DFT results

1. tetragonal-phase Hf0.25Zr0.75O2 with space group P42/nmc, stress-free, one quasi-random Zr24Hf8O64 cell: GGA-PBEsol (remark: not checked against measurements) mean electronic dielectric constant 5.49
2. P42/nmc tetragonal HfO2, Ba on 3.12% of cation sites, compensating O vacancies on 1.56% of O sites, clamped to the polar phase's (001) plane at -2% biaxial strain, in its own lowest orientation, one quasi-random Hf31BaO63 cell: r²SCAN+rVV10 (remark: not checked against measurements; the tetragonal cell is distorted, and is tetragonal only on average) mean electronic dielectric constant 4.75
3. P42/nmc tetragonal HfO2, Y on 12.5% of cation sites, compensating O vacancies on 3.12% of O sites, stress-free, one quasi-random Hf28Y4O62 cell: r²SCAN (remark: not checked against measurements; the tetragonal cell is distorted, and is tetragonal only on average; the cell is held, and may deform if free) mean electronic dielectric constant 4.61
4. monoclinic (P21/c) Hf0.5Zr0.5O2 with Y on 6.25% of the cation sites, Sc on 6.25% of the cation sites and compensating vacancies on 3.12% of the O sites, stress-free, one quasi-random Hf14Zr14Y2Sc2O62 cell: r²SCAN (remark: not checked against measurements) mean electronic dielectric constant 4.56
5. polar orthorhombic (Pca21) HfO2 with N on 3.12% of the anion sites and F on 3.12% of the anion sites, stress-free, Hf32O60N2F2 cell: LDA (remark: not checked against measurements) mean electronic dielectric constant 5.19
6. gallium and niobium co-doped tetragonal-phase Hf0.5Zr0.5O2 (P42/nmc), at 12.5% and 12.5% of cation sites, respectively, stress-free, one quasi-random Hf12Zr12Ga4Nb4O64 cell: r²SCAN (remark: not checked against measurements; the tetragonal cell is distorted, and is tetragonal only on average) mean electronic dielectric constant 4.92
7. layer-ordered lanthanum-substituted ZrO2 in the polar oIII phase (Pca2_1, 12.5 cat.% dopant filling consecutive cation planes in turn normal to a, compensated by V_O on 3.12% of the O sublattice), stress-free, Zr28La4O62 cell: HSE (remark: not checked against measurements; the polar phase is strongly distorted; a more distorted form of the stress-free polar phase is lower; the cell is held, and may deform if free) mean electronic dielectric constant 4.58
8. vacancy-compensated Co-doped Pca2₁ HfO2, Co on 6.25% of cation sites and vacancies on 3.12% of O sites, stress-free, one quasi-random Hf30Co2O62 cell: r²SCAN+rVV10 (remark: not checked against measurements) mean electronic dielectric constant 4.70
9. polar orthorhombic (Pca21) Hf0.5Zr0.5O2 with Fe on 6.25% of the cation sites and compensating vacancies on 1.56% of the O sites, stress-free, one quasi-random Hf15Zr15Fe2O63 cell: r²SCAN (remark: not checked against measurements) mean electronic dielectric constant 4.95
10. ZrO2 with the monoclinic P21/c structure and dual cation substitution by Lu (3.12%) and Ta (3.12%), stress-free, one quasi-random Zr30LuTaO64 cell: HSE (remark: not checked against measurements) mean electronic dielectric constant 4.51
11. P42/nmc tetragonal HfO2, Cd on 6.25% of cation sites, compensating O vacancies on 3.12% of O sites, stress-free, one quasi-random Hf30Cd2O62 cell: r²SCAN+rVV10 (remark: not checked against measurements; the tetragonal cell is distorted, and is tetragonal only on average) mean electronic dielectric constant 4.70
12. P42/nmc tetragonal HfO2, Ca on 6.25% of cation sites, compensating O vacancies on 3.12% of O sites, clamped to the polar phase's (111) plane at -2% biaxial strain, in its own lowest orientation, one quasi-random Hf30Ca2O62 cell: r²SCAN (remark: not checked against measurements; the tetragonal cell is distorted, and is tetragonal only on average) mean electronic dielectric constant 4.59
13. Sb-doped m-Hf0.5Zr0.5O2 (P21/c), 12.5 cat% Sb, with 3.12% compensating O vacancies, stress-free, one quasi-random Hf14Zr14Sb4O62 cell: r²SCAN+rVV10 (remark: not checked against measurements) mean electronic dielectric constant 4.96
14. Gd-doped m-Hf0.5Zr0.5O2 (P21/c), 6.25 cat% Gd, with 1.56% compensating O vacancies, stress-free, one quasi-random Hf15Zr15Gd2O63 cell: HSE (remark: not checked against measurements) mean electronic dielectric constant 4.32
15. tetragonal (P42/nmc) ZrO2 doped with 3.12 at.% Ce (cation basis), stress-free, one quasi-random Zr31CeO64 cell: r²SCAN+rVV10 (remark: not checked against measurements) mean electronic dielectric constant 5.17
16. P42/nmc tetragonal ZrO2, Y on 12.5% of cation sites, compensating O vacancies on 3.12% of O sites, clamped to the polar phase's (001) plane at +2% biaxial strain, in its own lowest orientation, one quasi-random Zr28Y4O62 cell: LDA (remark: not checked against measurements; the tetragonal cell is distorted, and is tetragonal only on average) mean electronic dielectric constant 5.25